Relaxed structures from a DFT study of the reaction O-H* + O-Mn(EtCp)* → (O)2Mn* + EtCpH (later ligand exchange; following O-H* + Mn(EtCp)2 → O-Mn(EtCp)* + EtCpH; the grafted Mn is bonded to one O and one OH of the surface) on amorphous SiO2 with 4.1 OH per nm²

They can include metastable forms and reference structures, such as a clean host or a free molecule. Learned potentials proposed many of the starting structures, and made any amorphous part.

A slab (C7H20MnO60Si29, net moment 3 μB), relaxed in r2SCAN+rVV10 with the first 34 atoms held:
117
Lattice="12.0481 0 0 -0.1842 12.0409 0 0 0 25" pbc="T T F"
H 6.495 8.504 6
H 1.397 2.37 6.221
H 5.891 4.253 6.189
H 11.44 11.547 6.236
O 0.269 11.591 6.618
O 0.771 2.226 6.933
O 8.161 3.645 7.092
H 10.633 4.226 7.212
Si 6.606 3.958 7.436
Si 6.571 8.685 7.449
Si 0.771 0.764 7.654
O 7.192 10.182 7.744
H 2.94 4.14 7.884
Si 9.444 3.98 8.027
O 5.941 2.668 8.148
O 7.549 7.546 8.092
O 5.076 8.57 8.086
O 2.237 0.405 8.21
O 6.488 5.182 8.481
O 9.145 0.083 8.704
O 11.695 0.874 8.784
O 9.067 5.368 8.81
O 3.884 10.753 8.875
O 9.703 2.679 8.951
Si 7.654 6.183 8.968
Si 7.948 10.878 9.001
Si 3.326 0.06 9.347
Si 10.2 1.178 9.301
Si 4.285 9.267 9.312
O 8.806 9.659 9.647
O 2.968 8.441 9.835
O 6.863 11.426 10.101
O 5.329 9.28 10.562
O 2.308 11.819 10.685
Si 3.014 4.287 9.329
O 2.997 5.882 9.466
O 4.471 1.166 9.661
Si 5.369 2.516 9.672
O 4.386 3.749 9.988
O 1.808 3.561 10.139
O 7.322 6.407 10.541
Si 2.844 7.02 10.569
O 6.528 2.631 10.815
O 10.358 1.092 10.901
Si 9.192 9.476 11.218
O 1.396 6.799 11.273
O 10.683 9.979 11.516
O 11.731 3.274 11.552
O 4.127 7.028 11.576
Si 1.299 3.296 11.656
O 8.995 7.96 11.71
Si 7.106 11.498 11.706
O 9.049 3.184 11.77
Si 10.452 2.359 11.913
Si 4.953 8.402 11.907
O 7.975 0.867 12.015
Si 7.614 2.438 12.014
Si 7.649 7.089 11.962
Si 2.007 0.269 12.144
O 8.173 10.363 12.103
O 1.94 1.903 12.224
O 0.338 11.754 12.374
O 6.399 8 12.481
O 1.708 4.57 12.609
Si 1.179 6.111 12.73
O 5.858 11.353 12.726
Si 11.433 10.548 12.828
O 3.968 9.255 12.854
O 7.931 6.091 13.202
O 11.717 6.116 13.337
O 2.756 11.612 13.276
O 10.725 1.819 13.403
O 0.223 9.283 13.392
O 7.158 2.76 13.527
O 1.975 7.147 13.71
O 10.389 11.206 13.901
Si 3.365 10.267 13.964
H 3.719 3.637 14.251
Si 1.178 8.415 14.383
Si 5.93 11.34 14.38
Si 10.297 0.687 14.469
H 8.024 10.617 14.638
Si 8.21 6.605 14.73
O 8.724 0.858 14.764
Si 11.198 6.548 14.836
O 9.725 7.183 14.768
O 6.196 0.791 14.947
Si 7.419 1.869 14.903
H 1.433 2.849 14.939
O 2.289 9.469 14.89
O 7.129 10.346 14.876
O 4.567 10.695 14.937
H 7.107 8.585 15.066
H 3.844 2.253 15.327
C 3.548 3.305 15.279
H 4.469 6.125 15.273
O 7.144 7.64 15.304
O 0.172 7.682 15.434
H 1.772 4.492 15.549
C 2.057 3.436 15.618
O 8.121 5.317 15.748
O 11.224 0.969 15.767
H 11.758 4.594 15.846
O 11.042 5.234 15.781
H 8.935 4.808 15.888
C 4.642 5.502 16.141
O 7.543 2.755 16.193
C 4.376 4.116 16.223
Mn 6.502 4.289 16.461
H 10.996 0.554 16.6
H 1.861 3.101 16.639
C 5.274 5.921 17.347
C 4.843 3.694 17.535
H 5.673 6.91 17.52
H 4.782 2.682 17.912
C 5.354 4.831 18.241
H 5.746 4.853 19.245

A slab (C7H20MnO60Si29, net moment 3 μB), relaxed in r2SCAN+rVV10 with the first 34 atoms held:
117
Lattice="12.0481 0 0 -0.1842 12.0409 0 0 0 25" pbc="T T F"
H 6.495 8.504 6
H 1.397 2.37 6.221
H 5.891 4.253 6.189
H 11.44 11.547 6.236
O 0.269 11.591 6.618
O 0.771 2.226 6.933
O 8.161 3.645 7.092
H 10.633 4.226 7.212
Si 6.606 3.958 7.436
Si 6.571 8.685 7.449
Si 0.771 0.764 7.654
O 7.192 10.182 7.744
H 2.94 4.14 7.884
Si 9.444 3.98 8.027
O 5.941 2.668 8.148
O 7.549 7.546 8.092
O 5.076 8.57 8.086
O 2.237 0.405 8.21
O 6.488 5.182 8.481
O 9.145 0.083 8.704
O 11.695 0.874 8.784
O 9.067 5.368 8.81
O 3.884 10.753 8.875
O 9.703 2.679 8.951
Si 7.654 6.183 8.968
Si 7.948 10.878 9.001
Si 3.326 0.06 9.347
Si 10.2 1.178 9.301
Si 4.285 9.267 9.312
O 8.806 9.659 9.647
O 2.968 8.441 9.835
O 6.863 11.426 10.101
O 5.329 9.28 10.562
O 2.308 11.819 10.685
Si 3.017 4.295 9.329
O 3.011 5.891 9.463
O 4.47 1.166 9.662
Si 5.37 2.514 9.673
O 4.389 3.749 9.98
O 1.812 3.592 10.157
O 7.327 6.4 10.545
Si 2.846 7.022 10.57
O 6.518 2.625 10.829
O 10.352 1.076 10.898
Si 9.191 9.471 11.217
O 1.398 6.795 11.269
O 11.714 3.257 11.516
O 10.683 9.974 11.505
O 4.125 7.04 11.578
Si 1.276 3.303 11.658
O 8.997 7.954 11.711
Si 7.11 11.495 11.708
O 9.047 3.182 11.752
Si 10.443 2.348 11.902
Si 4.957 8.408 11.911
O 7.991 0.86 12.001
Si 7.621 2.427 12.013
Si 7.652 7.083 11.969
Si 2.004 0.281 12.138
O 8.17 10.354 12.104
O 1.936 1.916 12.22
O 0.332 11.77 12.348
O 6.402 7.997 12.482
H 4.233 3.981 12.605
O 1.611 4.571 12.643
Si 1.142 6.129 12.729
O 5.869 11.375 12.743
Si 11.449 10.548 12.804
O 3.983 9.269 12.862
O 7.931 6.097 13.223
O 11.673 6.191 13.319
O 0.266 9.294 13.347
O 2.748 11.622 13.273
O 10.719 1.816 13.395
O 7.207 2.731 13.541
C 4.502 4.444 13.556
H 5.586 4.561 13.579
H 4.058 5.438 13.575
O 1.96 7.142 13.717
O 10.422 11.189 13.899
Si 3.37 10.285 13.964
Si 1.187 8.433 14.372
Si 5.939 11.354 14.398
Si 10.329 0.669 14.46
H 4.378 2.574 14.638
C 4.04 3.609 14.744
H 8.018 10.628 14.711
O 8.754 0.801 14.762
H 2.942 3.563 14.754
Si 8.191 6.625 14.752
Si 11.169 6.618 14.823
O 9.693 7.246 14.779
Si 7.483 1.85 14.917
O 2.301 9.476 14.889
O 7.117 10.337 14.894
O 4.561 10.73 14.941
O 6.236 0.797 14.988
H 7.07 8.584 15.099
O 7.099 7.634 15.322
O 0.152 7.74 15.422
O 11.263 0.973 15.746
H 4.751 6.34 15.666
H 11.737 4.659 15.844
O 11.024 5.297 15.766
O 8.161 5.351 15.796
H 8.994 4.861 15.893
C 4.544 4.156 16.043
O 7.674 2.744 16.194
C 4.799 5.51 16.356
H 11.079 0.528 16.574
Mn 6.628 4.248 16.567
C 4.864 3.412 17.243
H 4.806 2.335 17.333
C 5.243 5.606 17.711
H 5.565 6.519 18.191
C 5.249 4.325 18.285
H 5.508 4.075 19.301

A slab (C7H20MnO60Si29, net moment 5 μB), relaxed in r2SCAN+rVV10 with the first 34 atoms held:
117
Lattice="12.0481 0 0 -0.1842 12.0409 0 0 0 25" pbc="T T F"
H 6.495 8.504 6
H 1.397 2.37 6.221
H 5.891 4.253 6.189
H 11.44 11.547 6.236
O 0.269 11.591 6.618
O 0.771 2.226 6.933
O 8.161 3.645 7.092
H 10.633 4.226 7.212
Si 6.606 3.958 7.436
Si 6.571 8.685 7.449
Si 0.771 0.764 7.654
O 7.192 10.182 7.744
H 2.94 4.14 7.884
Si 9.444 3.98 8.027
O 5.941 2.668 8.148
O 7.549 7.546 8.092
O 5.076 8.57 8.086
O 2.237 0.405 8.21
O 6.488 5.182 8.481
O 9.145 0.083 8.704
O 11.695 0.874 8.784
O 9.067 5.368 8.81
O 3.884 10.753 8.875
O 9.703 2.679 8.951
Si 7.654 6.183 8.968
Si 7.948 10.878 9.001
Si 3.326 0.06 9.347
Si 10.2 1.178 9.301
Si 4.285 9.267 9.312
O 8.806 9.659 9.647
O 2.968 8.441 9.835
O 6.863 11.426 10.101
O 5.329 9.28 10.562
O 2.308 11.819 10.685
Si 3.013 4.293 9.329
O 3.001 5.888 9.469
O 4.471 1.166 9.662
Si 5.369 2.515 9.675
O 4.385 3.749 9.984
O 1.806 3.583 10.149
O 7.326 6.408 10.541
Si 2.843 7.024 10.574
O 6.513 2.628 10.838
O 10.346 1.077 10.899
Si 9.196 9.47 11.215
O 1.395 6.804 11.276
O 11.714 3.253 11.525
O 10.689 9.976 11.488
O 4.127 7.037 11.576
Si 1.277 3.302 11.656
O 9.001 7.956 11.714
Si 7.11 11.49 11.707
O 9.044 3.178 11.763
Si 10.442 2.345 11.908
Si 4.959 8.405 11.91
O 7.979 0.859 12.011
Si 7.616 2.427 12.021
Si 7.655 7.083 11.967
Si 2.007 0.283 12.138
O 8.179 10.358 12.103
O 1.942 1.918 12.22
O 0.331 11.779 12.345
O 6.405 7.997 12.482
O 1.624 4.575 12.629
H 4.347 4.149 12.673
Si 1.138 6.129 12.732
O 5.87 11.355 12.741
Si 11.458 10.544 12.787
O 3.978 9.263 12.858
O 7.933 6.077 13.2
O 11.672 6.186 13.324
O 0.286 9.294 13.314
O 2.749 11.62 13.273
O 10.714 1.806 13.398
O 7.209 2.724 13.557
C 4.524 4.536 13.678
H 4.091 5.534 13.727
O 1.957 7.136 13.728
H 5.604 4.633 13.806
O 10.425 11.169 13.888
Si 3.366 10.278 13.961
Si 1.179 8.434 14.365
Si 5.942 11.325 14.395
Si 10.341 0.648 14.455
H 4.29 2.597 14.606
H 2.844 3.571 14.61
C 3.93 3.622 14.743
H 8.021 10.579 14.667
O 8.766 0.784 14.767
Si 8.17 6.55 14.755
Si 11.184 6.584 14.85
O 9.682 7.144 14.82
Si 7.488 1.815 14.919
O 2.293 9.476 14.888
O 7.121 10.309 14.887
O 4.56 10.713 14.941
O 6.241 0.769 14.985
H 7.09 8.533 15.111
O 7.096 7.584 15.327
O 0.127 7.769 15.409
H 8.499 4.443 15.576
O 11.287 0.938 15.735
O 8.011 5.264 15.746
O 11.166 5.278 15.805
H 11.959 4.757 15.947
H 4.693 6.251 15.907
C 4.246 4.07 16.139
O 7.646 2.733 16.182
H 11.204 0.387 16.514
C 4.608 5.383 16.546
Mn 6.502 4.101 16.949
H 4.101 2.176 17.298
C 4.289 3.241 17.29
C 4.899 5.358 17.938
C 4.701 4.023 18.397
H 5.175 6.209 18.543
H 4.815 3.68 19.415

A slab (C7H20MnO60Si29, net moment 3 μB), relaxed in r2SCAN+rVV10 with the first 34 atoms held:
117
Lattice="12.0481 0 0 -0.1842 12.0409 0 0 0 25" pbc="T T F"
H 6.495 8.504 6
H 1.397 2.37 6.221
H 5.891 4.253 6.189
H 11.44 11.547 6.235
O 0.269 11.591 6.618
O 0.771 2.226 6.933
O 8.161 3.645 7.092
H 10.633 4.226 7.212
Si 6.606 3.958 7.436
Si 6.571 8.685 7.449
Si 0.771 0.764 7.654
O 7.192 10.182 7.744
H 2.94 4.14 7.884
Si 9.444 3.98 8.027
O 5.941 2.668 8.148
O 7.549 7.546 8.092
O 5.076 8.57 8.086
O 2.237 0.405 8.21
O 6.488 5.182 8.481
O 9.145 0.083 8.704
O 11.695 0.874 8.784
O 9.067 5.368 8.81
O 3.884 10.753 8.875
O 9.703 2.679 8.951
Si 7.654 6.183 8.968
Si 7.948 10.878 9.001
Si 3.326 0.06 9.347
Si 10.2 1.178 9.301
Si 4.285 9.267 9.312
O 8.806 9.659 9.647
O 2.968 8.441 9.835
O 6.863 11.426 10.101
O 5.329 9.28 10.562
O 2.308 11.819 10.685
Si 3.014 4.293 9.33
O 3.006 5.889 9.461
O 4.469 1.166 9.66
Si 5.365 2.515 9.668
O 4.385 3.749 9.989
O 1.809 3.58 10.15
O 7.336 6.412 10.544
Si 2.843 7.02 10.571
O 6.531 2.623 10.801
O 10.35 1.088 10.902
Si 9.198 9.481 11.218
O 1.397 6.787 11.272
O 11.735 3.263 11.548
O 10.683 10.002 11.509
O 4.128 7.027 11.577
O 9.049 3.184 11.747
Si 1.301 3.306 11.666
O 9.004 7.968 11.724
Si 7.105 11.494 11.704
Si 10.451 2.359 11.91
Si 4.955 8.402 11.907
O 7.961 0.865 12.041
Si 7.616 2.441 11.997
Si 7.66 7.09 11.97
Si 2.013 0.28 12.143
O 8.176 10.366 12.101
O 1.961 1.916 12.224
O 0.336 11.786 12.377
O 6.4 7.994 12.482
O 1.693 4.574 12.631
Si 1.171 6.12 12.741
O 5.85 11.324 12.71
Si 11.426 10.581 12.823
O 3.967 9.252 12.854
O 7.943 6.091 13.208
O 2.766 11.619 13.27
O 10.7 1.836 13.409
O 11.711 6.131 13.354
O 0.216 9.321 13.389
O 7.156 2.793 13.502
O 1.957 7.178 13.705
H 4.078 3.716 13.886
O 10.37 11.238 13.887
Si 3.368 10.271 13.961
H 4.852 6.265 14.348
Si 1.163 8.447 14.379
Si 5.936 11.33 14.361
Si 10.292 0.703 14.486
H 8.05 10.676 14.685
O 8.736 0.952 14.831
C 4.175 4.196 14.849
Si 8.177 6.555 14.763
O 6.198 0.793 14.889
Si 7.387 1.9 14.884
Si 11.263 6.5 14.897
O 9.732 6.962 14.907
O 2.285 9.489 14.888
O 7.154 10.373 14.873
O 4.577 10.691 14.931
C 4.617 5.52 15.092
H 7.188 8.624 15.05
O 7.186 7.681 15.295
H 3.779 1.578 15.366
O 0.158 7.73 15.436
O 11.222 0.802 15.805
H 8.412 4.513 15.833
O 7.849 5.303 15.772
O 11.372 5.199 15.86
Mn 6.073 4.303 15.998
O 7.36 2.853 16.137
C 3.983 3.552 16.104
H 0.195 4.916 16.148
C 3.548 2.13 16.28
H 2.454 2.119 16.371
H 10.987 1.453 16.469
C 4.644 5.722 16.531
H 4.897 6.645 17.03
C 4.222 4.506 17.141
H 5.253 1.438 17.419
H 3.836 0.385 17.526
C 4.164 1.424 17.483
H 4.148 4.316 18.2
H 3.875 1.905 18.419

A slab (C7H20MnO60Si29, net moment 5 μB), relaxed in r2SCAN+rVV10 with the first 34 atoms held:
117
Lattice="12.0481 0 0 -0.1842 12.0409 0 0 0 25" pbc="T T F"
H 6.495 8.504 6
H 1.397 2.37 6.221
H 5.891 4.253 6.189
H 11.44 11.547 6.235
O 0.269 11.591 6.618
O 0.771 2.226 6.933
O 8.161 3.645 7.092
H 10.633 4.226 7.212
Si 6.606 3.958 7.436
Si 6.571 8.685 7.449
Si 0.771 0.764 7.654
O 7.192 10.182 7.744
H 2.94 4.14 7.884
Si 9.444 3.98 8.027
O 5.941 2.668 8.148
O 7.549 7.546 8.092
O 5.076 8.57 8.086
O 2.237 0.405 8.21
O 6.488 5.182 8.481
O 9.145 0.083 8.704
O 11.695 0.874 8.784
O 9.067 5.368 8.81
O 3.884 10.753 8.875
O 9.703 2.679 8.951
Si 7.654 6.183 8.968
Si 7.948 10.878 9.001
Si 3.326 0.06 9.347
Si 10.2 1.178 9.301
Si 4.285 9.267 9.312
O 8.806 9.659 9.647
O 2.968 8.441 9.835
O 6.863 11.426 10.101
O 5.329 9.28 10.562
O 2.308 11.819 10.685
Si 3.015 4.295 9.326
O 3.017 5.891 9.451
O 4.469 1.165 9.659
Si 5.363 2.515 9.667
O 4.382 3.747 9.991
O 1.803 3.587 10.138
O 7.344 6.412 10.547
Si 2.845 7.017 10.564
O 6.526 2.621 10.804
O 10.346 1.093 10.903
Si 9.195 9.485 11.219
O 1.395 6.777 11.254
O 11.728 3.273 11.535
O 10.675 10.016 11.516
O 4.128 7.022 11.573
O 9.039 3.189 11.745
Si 1.295 3.309 11.653
O 9.007 7.973 11.728
Si 7.101 11.497 11.703
Si 10.445 2.371 11.903
Si 4.956 8.395 11.905
Si 7.61 2.444 12.001
Si 7.667 7.088 11.978
Si 2.008 0.28 12.141
O 7.956 0.868 12.052
O 8.168 10.366 12.101
O 1.95 1.915 12.202
O 0.332 11.791 12.388
O 6.4 7.987 12.484
O 1.695 4.572 12.62
Si 1.173 6.12 12.727
O 5.842 11.331 12.704
O 3.968 9.25 12.847
Si 11.412 10.593 12.834
O 7.962 6.096 13.218
O 11.719 6.123 13.348
O 2.767 11.619 13.265
O 10.693 1.858 13.405
O 0.193 9.333 13.409
O 7.145 2.802 13.506
H 4.275 4.451 13.642
O 1.953 7.195 13.676
O 10.349 11.26 13.89
Si 3.37 10.269 13.953
Si 1.159 8.45 14.373
Si 5.934 11.335 14.353
Si 10.293 0.729 14.487
H 3.62 1.967 14.509
C 4.152 4.658 14.697
H 8.063 10.716 14.658
Si 8.2 6.537 14.783
O 6.185 0.799 14.886
O 8.74 0.995 14.852
Si 7.371 1.908 14.886
Si 11.315 6.456 14.912
H 4.934 6.742 14.89
O 2.284 9.493 14.879
O 7.173 10.403 14.86
O 4.583 10.681 14.924
H 2.032 2.481 15.013
O 9.772 6.857 14.958
H 7.279 8.662 15.03
C 4.492 5.869 15.347
O 7.273 7.727 15.296
C 3.072 2.387 15.357
O 0.175 7.72 15.438
C 3.612 3.755 15.652
O 11.248 0.817 15.788
H 8.195 4.443 15.765
O 7.774 5.322 15.782
O 11.549 5.157 15.856
O 7.285 2.86 16.137
H 0.397 4.99 16.162
H 2.692 0.451 16.25
Mn 5.89 4.24 16.297
H 11.154 1.576 16.366
C 3.121 1.415 16.529
C 4.205 5.719 16.726
H 4.15 1.244 16.854
C 3.664 4.408 16.916
H 2.553 1.789 17.383
H 4.34 6.47 17.49
H 3.331 3.996 17.858

A slab (C7H20MnO60Si29, net moment 5 μB), relaxed in r2SCAN+rVV10 with the first 34 atoms held:
117
Lattice="12.0481 0 0 -0.1842 12.0409 0 0 0 25" pbc="T T F"
H 6.495 8.504 6
H 1.397 2.37 6.221
H 5.891 4.253 6.189
H 11.44 11.547 6.236
O 0.269 11.59 6.618
O 0.771 2.226 6.933
O 8.161 3.645 7.092
H 10.634 4.226 7.212
Si 6.606 3.958 7.436
Si 6.571 8.685 7.449
Si 0.771 0.764 7.654
O 7.192 10.182 7.744
H 2.94 4.14 7.884
Si 9.444 3.98 8.027
O 5.941 2.668 8.148
O 7.549 7.546 8.092
O 5.076 8.57 8.086
O 2.237 0.405 8.21
O 6.488 5.182 8.481
O 9.145 0.083 8.704
O 11.695 0.874 8.784
O 9.067 5.368 8.81
O 3.884 10.753 8.875
O 9.703 2.679 8.951
Si 7.654 6.183 8.968
Si 7.948 10.878 9
Si 3.326 0.06 9.346
Si 10.2 1.178 9.301
Si 4.285 9.267 9.312
O 8.806 9.659 9.647
O 2.968 8.441 9.835
O 6.863 11.426 10.101
O 5.329 9.28 10.562
O 2.308 11.819 10.685
Si 3.012 4.294 9.328
O 3.017 5.89 9.454
O 4.472 1.163 9.661
Si 5.364 2.516 9.667
O 4.378 3.743 9.991
O 1.798 3.592 10.145
O 7.338 6.411 10.544
Si 2.848 7.018 10.567
O 6.535 2.634 10.795
O 10.359 1.098 10.903
Si 9.198 9.483 11.217
O 1.402 6.777 11.265
O 10.686 10.001 11.504
O 11.737 3.273 11.574
O 4.13 7.026 11.577
Si 1.305 3.309 11.664
O 9.007 7.97 11.721
Si 7.107 11.499 11.704
O 9.051 3.185 11.775
Si 10.455 2.359 11.926
Si 4.959 8.4 11.907
O 7.966 0.872 12.024
Si 7.612 2.445 11.997
Si 7.664 7.09 11.97
Si 2.013 0.277 12.142
O 8.177 10.369 12.101
O 1.96 1.912 12.204
O 0.34 11.779 12.389
O 6.405 7.996 12.48
O 1.724 4.571 12.63
Si 1.19 6.116 12.738
O 5.856 11.347 12.72
Si 11.428 10.568 12.822
O 3.973 9.258 12.85
O 7.951 6.095 13.209
O 2.772 11.624 13.268
O 10.711 1.82 13.422
O 11.736 6.114 13.357
O 0.218 9.307 13.386
O 7.12 2.787 13.497
O 1.977 7.181 13.691
O 10.364 11.218 13.882
Si 3.372 10.274 13.957
H 4.198 5.091 14.168
H 3.608 2.478 14.288
Si 1.176 8.44 14.374
Si 5.931 11.344 14.371
Si 10.269 0.679 14.478
H 8.046 10.691 14.681
O 8.704 0.931 14.773
Si 8.208 6.574 14.758
O 6.172 0.804 14.921
Si 7.375 1.896 14.874
H 1.282 3.154 14.9
Si 11.272 6.503 14.892
O 9.759 7.016 14.864
O 2.288 9.493 14.881
O 7.153 10.39 14.881
O 4.577 10.69 14.934
H 1.462 1.408 15.07
H 7.222 8.647 15.051
C 4.179 4.981 15.245
C 3.315 2.521 15.34
O 7.219 7.704 15.292
O 0.186 7.716 15.436
C 1.8 2.369 15.458
H 8.345 4.472 15.687
O 11.134 0.742 15.84
H 3.795 1.667 15.827
O 7.905 5.334 15.775
C 3.802 3.801 15.943
O 11.337 5.204 15.859
H 4.871 6.978 15.964
O 7.399 2.847 16.126
H 0.15 4.848 16.093
C 4.524 5.981 16.189
H 10.997 1.487 16.429
H 1.49 2.423 16.505
Mn 6.093 4.267 16.49
C 3.938 4.072 17.33
C 4.391 5.417 17.484
H 3.723 3.378 18.132
H 4.556 5.93 18.421

A slab (C7H20MnO60Si29, net moment 5 μB), relaxed in r2SCAN+rVV10 with the first 34 atoms held:
117
Lattice="12.0481 0 0 -0.1842 12.0409 0 0 0 27.5" pbc="T T F"
H 6.495 8.504 6
H 1.397 2.37 6.221
H 5.891 4.253 6.189
H 11.44 11.547 6.236
O 0.269 11.59 6.618
O 0.771 2.226 6.933
O 8.161 3.645 7.092
H 10.634 4.226 7.212
Si 6.606 3.958 7.436
Si 6.571 8.685 7.449
Si 0.771 0.764 7.654
O 7.192 10.182 7.744
H 2.94 4.14 7.884
Si 9.444 3.98 8.027
O 5.941 2.668 8.148
O 7.549 7.546 8.092
O 5.076 8.57 8.086
O 2.237 0.405 8.21
O 6.488 5.182 8.481
O 9.145 0.083 8.704
O 11.695 0.874 8.784
O 9.067 5.368 8.81
O 3.884 10.753 8.875
O 9.703 2.679 8.951
Si 7.654 6.183 8.968
Si 7.948 10.878 9
Si 3.326 0.06 9.346
Si 10.2 1.178 9.301
Si 4.285 9.267 9.312
O 8.806 9.659 9.647
O 2.968 8.441 9.835
O 6.863 11.426 10.101
O 5.329 9.28 10.562
O 2.308 11.819 10.685
Si 3.012 4.294 9.328
O 3.017 5.89 9.454
O 4.472 1.163 9.661
Si 5.364 2.516 9.667
O 4.378 3.743 9.991
O 1.798 3.592 10.145
O 7.338 6.411 10.544
Si 2.849 7.018 10.567
O 6.535 2.634 10.795
O 10.358 1.098 10.903
Si 9.198 9.483 11.217
O 1.403 6.776 11.264
O 10.685 10.002 11.504
O 11.737 3.272 11.574
O 4.13 7.026 11.576
Si 1.305 3.308 11.664
O 9.007 7.97 11.721
Si 7.107 11.499 11.704
O 9.051 3.185 11.775
Si 10.455 2.359 11.926
Si 4.959 8.399 11.907
O 7.965 0.872 12.024
Si 7.612 2.445 11.997
Si 7.664 7.09 11.971
Si 2.013 0.277 12.142
O 8.176 10.369 12.101
O 1.96 1.911 12.204
O 0.34 11.779 12.389
O 6.405 7.995 12.48
O 1.724 4.57 12.63
Si 1.19 6.116 12.737
O 5.856 11.346 12.719
Si 11.427 10.569 12.823
O 3.973 9.257 12.85
O 7.952 6.094 13.209
O 2.772 11.623 13.268
O 10.71 1.821 13.422
O 11.736 6.113 13.357
O 0.216 9.308 13.387
O 7.119 2.787 13.497
O 1.977 7.182 13.69
O 10.363 11.219 13.883
Si 3.372 10.273 13.956
H 4.203 5.044 14.126
H 3.612 2.439 14.289
Si 1.175 8.44 14.374
Si 5.931 11.343 14.371
Si 10.268 0.68 14.479
H 8.046 10.694 14.684
O 8.703 0.933 14.773
Si 8.208 6.572 14.759
O 6.171 0.804 14.92
Si 7.373 1.897 14.873
H 1.28 3.112 14.898
Si 11.275 6.5 14.893
O 9.76 7.009 14.868
O 2.288 9.492 14.881
O 7.153 10.39 14.881
O 4.577 10.689 14.934
H 1.473 1.368 15.086
H 7.226 8.648 15.051
C 4.177 4.956 15.204
C 3.319 2.496 15.341
O 7.223 7.705 15.293
O 0.186 7.715 15.437
C 1.805 2.335 15.463
H 8.335 4.468 15.687
O 11.131 0.743 15.842
H 3.805 1.653 15.84
O 7.9 5.333 15.776
C 3.798 3.789 15.923
O 11.346 5.2 15.859
H 4.859 6.969 15.889
O 7.395 2.848 16.126
H 0.162 4.85 16.094
C 4.513 5.975 16.131
H 10.994 1.489 16.429
H 1.496 2.399 16.51
Mn 6.087 4.267 16.491
C 3.927 4.087 17.306
C 4.375 5.437 17.436
H 3.708 3.409 18.119
H 4.533 5.968 18.363

A slab (C7H20MnO60Si29, net moment 3 μB), relaxed in r2SCAN+rVV10 with the first 34 atoms held:
117
Lattice="12.0481 0 0 -0.1842 12.0409 0 0 0 27.5" pbc="T T F"
H 6.495 8.504 6
H 1.397 2.37 6.221
H 5.891 4.253 6.189
H 11.44 11.547 6.236
O 0.269 11.59 6.618
O 0.771 2.226 6.933
O 8.161 3.645 7.092
H 10.634 4.226 7.212
Si 6.606 3.958 7.436
Si 6.571 8.685 7.449
Si 0.771 0.764 7.654
O 7.192 10.182 7.744
H 2.94 4.14 7.884
Si 9.444 3.98 8.027
O 5.941 2.668 8.148
O 7.549 7.546 8.092
O 5.076 8.57 8.086
O 2.237 0.405 8.21
O 6.488 5.182 8.481
O 9.145 0.083 8.704
O 11.695 0.874 8.784
O 9.067 5.368 8.81
O 3.884 10.753 8.875
O 9.703 2.679 8.951
Si 7.654 6.183 8.968
Si 7.948 10.878 9
Si 3.326 0.06 9.346
Si 10.2 1.178 9.301
Si 4.285 9.267 9.312
O 8.806 9.659 9.647
O 2.968 8.441 9.835
O 6.863 11.426 10.101
O 5.329 9.28 10.562
O 2.308 11.819 10.685
Si 3.009 4.286 9.329
O 2.996 5.882 9.466
O 4.471 1.165 9.662
Si 5.367 2.517 9.672
O 4.38 3.746 9.989
O 1.801 3.566 10.142
O 7.322 6.409 10.54
Si 2.845 7.02 10.57
O 6.529 2.638 10.811
O 10.357 1.09 10.901
Si 9.195 9.477 11.217
O 1.399 6.799 11.275
O 10.687 9.976 11.509
O 11.731 3.263 11.569
O 4.128 7.028 11.577
Si 1.298 3.296 11.661
O 8.995 7.961 11.712
Si 7.107 11.497 11.707
O 9.051 3.181 11.778
Si 10.45 2.348 11.925
Si 4.953 8.403 11.908
O 7.97 0.87 12.009
Si 7.612 2.44 12.01
Si 7.649 7.091 11.961
Si 2.01 0.27 12.143
O 8.179 10.367 12.103
O 1.948 1.905 12.225
O 0.34 11.757 12.365
O 6.4 8.002 12.481
O 1.706 4.569 12.614
Si 1.18 6.112 12.731
O 5.863 11.35 12.733
Si 11.444 10.544 12.818
O 3.967 9.256 12.854
O 7.927 6.091 13.2
O 11.715 6.122 13.333
O 2.756 11.613 13.277
O 10.714 1.8 13.415
O 0.241 9.279 13.372
O 7.146 2.763 13.521
O 1.977 7.142 13.717
O 10.409 11.196 13.899
Si 3.363 10.268 13.965
H 3.724 3.605 14.25
Si 1.181 8.417 14.38
Si 5.926 11.342 14.387
Si 10.281 0.657 14.476
O 8.704 0.845 14.742
Si 8.205 6.605 14.728
H 8.019 10.648 14.728
Si 11.198 6.555 14.833
O 9.721 7.176 14.77
Si 7.411 1.867 14.892
H 1.44 2.813 14.937
O 2.291 9.467 14.891
O 7.118 10.349 14.898
O 4.562 10.696 14.939
O 6.182 0.797 14.95
H 7.106 8.585 15.077
H 3.851 2.22 15.325
C 3.554 3.271 15.278
H 4.461 6.096 15.28
O 7.138 7.637 15.305
O 0.167 7.692 15.428
H 1.778 4.457 15.546
C 2.063 3.4 15.617
O 8.115 5.314 15.746
O 11.143 0.816 15.836
O 11.063 5.236 15.779
H 11.816 4.643 15.863
H 8.922 4.793 15.868
C 4.639 5.47 16.144
O 7.572 2.751 16.183
C 4.381 4.083 16.223
Mn 6.508 4.272 16.46
H 10.734 1.286 16.565
H 1.869 3.066 16.639
C 5.269 5.89 17.352
C 4.854 3.659 17.532
H 5.662 6.881 17.528
H 4.799 2.646 17.906
C 5.357 4.797 18.242
H 5.749 4.818 19.246
